MACE-MPA-0 (machine-learned potential) gives 4H-Ge [P6_3/mmc, #194] (+3% shear strain between [0001] and [11-20]) a strain-induced change in total energy of 2.615 meV per atom and a shear stress σs of 1.180 GPa.
MACE-MPA-0 (machine-learned potential) predicts that gaspéite (NiCO3) (+1% uniaxial strain along [1-100]) (remark: not the ground state) has a strain-induced change in total energy of 0.594 meV per atom and a uniaxial stress σ (positive in tension) of 2.086 GPa.
PET-OMat-S (machine-learned potential) predicts that CdCaPH [P6_3mc, #186] (+2% biaxial strain in the (0001) plane, other dimensions held) has a strain-induced change in total energy of 6.167 meV per atom and a mean in-plane stress σ∥ (positive = tensile) of 2.448 GPa.
DFT-r2SCAN gives CuAgCdGeSe2Te2 [P1] (+2% uniaxial strain along [010]) a strain-induced change in total energy of 1.096 meV per atom and a uniaxial stress σ (positive in tension) of 0.670 GPa.
SevenNet-l3i5+D3(BJ) (machine-learned potential) predicts that Ag5PO4F2 [Amm2, #38] (-3% uniaxial strain along [100]) has a strain-induced change in total energy of 2.351 meV per atom and a uniaxial stress σ (positive in tension) of -1.911 GPa.
MACE-MPA-0 (machine-learned potential) gives MoRh2Pt [Pmm2] (+2.25% uniaxial strain along [010]) a strain-induced change in total energy of 7.721 meV per atom and a uniaxial stress σ (positive in tension) of 7.437 GPa.
GFN1-xTB (tight binding) gives SnSi2 [Pmna, #53] (+2% uniaxial strain along [010]) a strain-induced change in total energy of 2.419 meV per atom and a uniaxial stress σ (positive in tension) of 1.343 GPa.
DFT-r2SCAN predicts that La3AsS3 [P2_1/m, #11] (+0.8% uniaxial strain along [001]) has a strain-induced change in total energy of 0.431 meV per atom and a uniaxial stress σ (positive in tension) of 0.588 GPa.
EAM (force field) predicts that PdCo5Fe [R3m, #160] (-2.4% uniaxial strain along [11-20]) has a strain-induced change in total energy of 3.462 meV per atom and a uniaxial stress σ (positive in tension) of -4.148 GPa.
PET-OMat-S (machine-learned potential) predicts that Zn2HgBe2Se5 [R3m, #160] (-0.75% uniaxial strain along [11-20]) has a strain-induced change in total energy of 0.276 meV per atom and a uniaxial stress σ (positive in tension) of -0.531 GPa.
DFT-r2SCAN gives Cu2ZnSnSe2Te2 [C2] (+2.25% uniaxial strain along [001], other dimensions held) a strain-induced change in total energy of 2.966 meV per atom and a uniaxial stress σ (positive in tension) of 1.719 GPa.
DFT-PBEsol gives CaFe2Si2 [I4/mmm] (-3% uniaxial strain along [001], other dimensions held) a strain-induced change in total energy of 7.286 meV per atom and a uniaxial stress σ (positive in tension) of -4.870 GPa.
PET-OMAD-S (machine-learned potential) gives Sn4Ir3 [C2/m, #12] (-3.6% uniaxial strain along [100]) a strain-induced change in total energy of 12.26 meV per atom and a uniaxial stress σ (positive in tension) of -5.359 GPa.
PET-OMat-S (machine-learned potential) gives In2RhV5 [P-4m2, #115] (+1.5% shear strain between [100] and [001]) a strain-induced change in total energy of 0.330 meV per atom and a shear stress σs of 0.466 GPa.
N12 predicts that TiHfCd2O6 [R3, #146] (-1.5% uniaxial strain along [0001]) has a strain-induced change in total energy of 1.528 meV per atom and a uniaxial stress σ (positive in tension) of -2.283 GPa.
DFT-PBEsol gives Ca3SiO [Imma, #74] (+2% uniaxial strain along [100], other dimensions held) a strain-induced change in total energy of 3.062 meV per atom and a uniaxial stress σ (positive in tension) of 2.533 GPa.
CHGNet 0.3.0 (machine-learned potential) predicts that Pt4Fe2MoCu [P4/mmm, #123] (+0.75% biaxial strain in the (001) plane) has a strain-induced change in total energy of 0.381 meV per atom and a mean in-plane stress σ∥ (positive = tensile) of 0.555 GPa.
r2SCAN+D3(BJ) gives RuO4 [C2/c, #15] (+1% biaxial strain in the (001) plane) a strain-induced change in total energy of -0.003 meV per atom and a mean in-plane stress σ∥ (positive = tensile) of 0.312 GPa.
SOGGA predicts that Ba3In2As2P2 [Cm] (+0.75% biaxial strain in the (001) plane) has a strain-induced change in total energy of 0.657 meV per atom and a mean in-plane stress σ∥ (positive = tensile) of 0.552 GPa.
PET-OMAD-S (machine-learned potential) predicts that pyrochlore In2Ge2O7 (-0.75% biaxial strain in the (111) plane) has a strain-induced change in total energy of 1.050 meV per atom and a mean in-plane stress σ∥ (positive = tensile) of -2.148 GPa.
DFT-PBEsol gives Ga2PAs [Cm, #8] (+3% biaxial strain in the (010) plane) a strain-induced change in total energy of 19.25 meV per atom and a mean in-plane stress σ∥ (positive = tensile) of 4.631 GPa.
PET-MAD-S 1.6 (machine-learned potential) gives GaAu2Mg2 [Immm, #71] (+3% biaxial strain in the (010) plane, other dimensions held) a strain-induced change in total energy of 16.27 meV per atom and a mean in-plane stress σ∥ (positive = tensile) of 4.341 GPa.
PET-OMat-S (machine-learned potential) predicts that Fe6BSi2 [P-62m, #189] (+3% biaxial strain in the (0001) plane) has a strain-induced change in total energy of 18.71 meV per atom and a mean in-plane stress σ∥ (positive = tensile) of 8.988 GPa.
MACE-MPA-0 (machine-learned potential) gives In2Ga3P4As [Cm] (+2% uniaxial strain along [100]) a strain-induced change in total energy of 3.048 meV per atom and a uniaxial stress σ (positive in tension) of 2.060 GPa.
MACE-MPA-0 (machine-learned potential) predicts that SnCoLa5 [P4/mmm, #123] (-3.6% biaxial strain in the (001) plane, other dimensions held) has a strain-induced change in total energy of 26.57 meV per atom and a mean in-plane stress σ∥ (positive = tensile) of -4.559 GPa.
DFT-r2SCAN gives Hf2N [I4_1/amd, #141] (+2.4% uniaxial strain along [110]) (remark: doubtful) a strain-induced change in total energy of 6.127 meV per atom.
DFT-PBEsol predicts that Ag5Cu [Cmmm, #65] (+3% biaxial strain in the (001) plane) has a strain-induced change in total energy of 4.761 meV per atom and a mean in-plane stress σ∥ (positive = tensile) of 1.459 GPa.
r2SCAN+D3(BJ) predicts that Ga2Te5 [Cmc2_1, #36] (+0.8% uniaxial strain along [100]) has a strain-induced change in total energy of 0.379 meV per atom and a uniaxial stress σ (positive in tension) of 0.472 GPa.
DFT-r2SCAN gives In2Ti2O7 [C2/m] (-2% biaxial strain in the (001) plane) a strain-induced change in total energy of 8.006 meV per atom and a mean in-plane stress σ∥ (positive = tensile) of -4.504 GPa.
Stillinger-Weber (force field) predicts that zincblende HgSe (+4.5% shear strain between [001] and [110]) has a strain-induced change in total energy of 4.095 meV per atom and a shear stress σs of 0.978 GPa.
SevenNet-0 (machine-learned potential) predicts that L12 Al3U (+0.75% uniaxial strain along [001]) (remark: not the ground state) has a strain-induced change in total energy of 0.264 meV per atom and a uniaxial stress σ (positive in tension) of 0.586 GPa.
r2SCAN+D3(BJ) predicts that C4H6Cl10Ge4 [P-1, #2] (+1% uniaxial strain along [010]) has a strain-induced change in total energy of -0.019 meV per atom and a uniaxial stress σ (positive in tension) of 0.025 GPa.